Computed values

* Ru(0001) (clean surface), pentakis(dimethylamido)tantalum adsorbed on a full inhibitor layer of aniline (bound by aniline → C6H6N* + ½ H2; 1.9 per nm²), less one molecule per cell,, in-plane cell area 1.57 nm²: transition-state theory on rev-vdW-DF2//r2SCAN+rVV10 (remark: not checked against measurements; with estimated vibrations) molecular desorption activation energy from the local Arrhenius slope at 250 °C 0.96 eV, log10 of the molecular desorption rate constant in s⁻¹ at 150 °C 8.2, log10 of the molecular desorption rate constant in s⁻¹ at 250 °C 10.4, log10 of the molecular desorption rate constant in s⁻¹ at 350 °C 11.8
* Cu(111) (clean surface), thiophene adsorbed, in-plane cell area 0.88 nm²: transition-state theory on rev-vdW-DF2//r2SCAN+rVV10 (remark: this method missed its lab check on desorption) molecular desorption activation energy from the local Arrhenius slope at 250 °C 0.49 eV, log10 of the molecular desorption rate constant in s⁻¹ at 150 °C 10.0, log10 of the molecular desorption rate constant in s⁻¹ at 250 °C 11.1, log10 of the molecular desorption rate constant in s⁻¹ at 350 °C 11.9, log10 of the molecular desorption rate constant in s⁻¹ at 450 °C 12.4